First-principles data

InZnSiN3 in Cc (+2.4% biaxial strain in the (001) plane, other dimensions held) was studied in GW (G0W0@PBE), where its calculated band-gap energy equals 2.34 eV. tetragonal CuInTe2 in I-42d, No. 122 was studied in DFT (PBE) (remark: doubtful: it includes the strain energy of another functional's geometry), where its E_f equals -0.23 eV per atom. Measurements on it find a formation enthalpy of -0.2775 eV/atom.